Simulation summary

- ZnSe:Br (F-43m, N_Br = 3.4×10²⁰ cm⁻³, 1.56% of Se sites), periodic charge-neutral doping, pristine r2SCAN lattice constants, SOC not included: DFT-r2SCAN (remark: the same calculation in HSE06 missed its lab check) Fermi level relative to the valence band maximum 2.702 eV, shift of the absorption edge to higher energy 0.928 eV, electron conductivity effective mass 0.303 m₀, Drude plasma frequency 1.25 eV
- F-43m GaSb with [Si_Ga] = 1.1×10²¹ cm⁻³ (6.25% of Ga sites), neutral dopants in a periodic supercell, lattice constants fixed at the undoped r2SCAN+rVV10 values, without SOC: LAK on r2SCAN geometries (remark: the same calculation in HSE06 missed its lab check; the sampled k-points may miss some valleys) Fermi level relative to the valence band maximum 1.258 eV, shift of the absorption edge to higher energy 0.552 eV, electron conductivity effective mass 0.214 m₀, Drude plasma frequency 2.66 eV
- AlAs (F-43m) with Si on 1.56% of the Al sites (3.4×10²⁰ cm⁻³), periodic array of neutral dopants, at the undoped r2SCAN lattice, no spin-orbit coupling: DFT-r2SCAN (remark: the same calculation in HSE06 missed its lab check) Fermi level relative to the valence band maximum 1.983 eV, electron conductivity effective mass 0.395 m₀, Drude plasma frequency 1.09 eV
- InGaZnO4 (R3m) with Nb on 4% of the Ga sites (4.9×10²⁰ cm⁻³), crystal with Ga and Zn in separate layers, periodic array of neutral dopants, at the undoped r2SCAN lattice, site symmetry m, no spin-orbit coupling: TASK on r2SCAN geometries (remark: the same calculation in HSE06 missed its lab check; the Fermi level is uncertain) Fermi level relative to the valence band maximum 3.700 eV, shift of the absorption edge to higher energy 1.038 eV
- F-43m ZnSe with [Cl_Se] = 1.4×10²¹ cm⁻³ (6.25% of Se sites), periodic charge-neutral doping, pristine r2SCAN lattice constants, SOC not included: LAK on r2SCAN geometries (remark: the same calculation in HSE06 missed its lab check; the sampled k-points may miss some valleys) Fermi level relative to the valence band maximum 3.476 eV, shift of the absorption edge to higher energy 1.299 eV, electron conductivity effective mass 0.425 m₀, Drude plasma frequency 2.11 eV
- P63mc phase of ZnO incorporating 1.2×10²¹ P atoms per cm³ in place of 2.78% of its Zn atoms, periodic array of neutral dopants, undoped r2SCAN lattice, site symmetry m, no SOC: HSE06 on r2SCAN geometries (remark: this method missed its lab check; another form is close in energy, and other methods may prefer it) Fermi level relative to the valence band maximum 3.624 eV, shift of the absorption edge to higher energy 1.255 eV, electron conductivity effective mass 0.474 m₀, Drude plasma frequency 1.85 eV
- InAs (F-43m) with Zr on 3.12% of the In sites (5.6×10²⁰ cm⁻³), periodic array of neutral dopants, at the undoped r2SCAN+rVV10 lattice, site symmetry 222, no spin-orbit coupling: DFT-r2SCAN (remark: the same calculation in HSE06 missed its lab check; another form is close in energy, and other methods may prefer it; dopant states pin the Fermi level, so the carrier count is an estimate) Fermi level relative to the valence band maximum 1.168 eV, shift of the absorption edge to higher energy 1.080 eV
- F-43m BAs with [Te_As] = 1.1×10²¹ cm⁻³ (3.12% of As sites), periodic charge-neutral doping, pristine r2SCAN lattice constants, SOC not included: LAK on r2SCAN geometries (remark: the same calculation in HSE06 missed its lab check) Fermi level relative to the valence band maximum 1.949 eV, electron conductivity effective mass 0.383 m₀, Drude plasma frequency 2.03 eV
- Si3Ge in the P-4m2 structure with 0.521% substitution of Si by P (dopant density 1.9×10²⁰ cm⁻³), ordered alloy, neutral-dopant supercell, site adjacent to 4 Si atoms, cell held at the pristine r2SCAN lattice, -42m point symmetry at the site, spin-orbit coupling omitted: LAK on r2SCAN geometries (remark: the same calculation in HSE06 missed its lab check; another form is close in energy, and other methods may prefer it; the sampled k-points may miss some valleys) Fermi level relative to the valence band maximum 1.121 eV, electron conductivity effective mass 0.445 m₀, Drude plasma frequency 0.764 eV
- ZnSe:Al (F-43m, N_Al = 6.9×10²⁰ cm⁻³, 3.12% of Zn sites), periodic charge-neutral doping, pristine r2SCAN lattice constants, SOC not included: LAK on r2SCAN geometries (remark: the same calculation in HSE06 missed its lab check; the sampled k-points may miss some valleys) Fermi level relative to the valence band maximum 3.387 eV, shift of the absorption edge to higher energy 1.188 eV, electron conductivity effective mass 0.406 m₀, Drude plasma frequency 1.53 eV
- ZnSe (F-43m) with Cl on 1.56% of the Se sites (3.4×10²⁰ cm⁻³), periodic array of neutral dopants, at the undoped r2SCAN lattice, no spin-orbit coupling: DFT-r2SCAN (remark: the same calculation in HSE06 missed its lab check) Fermi level relative to the valence band maximum 2.675 eV, shift of the absorption edge to higher energy 0.901 eV, electron conductivity effective mass 0.307 m₀, Drude plasma frequency 1.24 eV
- cubic ZnS (F-43m) doped with Br on 6.25% of the S sites (1.6×10²¹ cm⁻³), periodic charge-neutral doping, pristine r2SCAN lattice constants, SOC not included: DFT-r2SCAN (remark: the same calculation in HSE06 missed its lab check; the Fermi level is uncertain; the sampled k-points may miss some valleys) Fermi level relative to the valence band maximum 3.858 eV, shift of the absorption edge to higher energy 1.298 eV